First-principles data

## CsUAuTe3(110) surface (Cmcm, No. 63), slab thickness = 8.4 Å
DFT-r2SCAN results
ionization energy: 4.45 eV

## Al (P31m, No. 157), neutral lattice vacancy (V_{Al}) (site 1 of 4), relative to the pure elements, supercell of 54 atoms
EAM (force field) results
E_f: 0.67 eV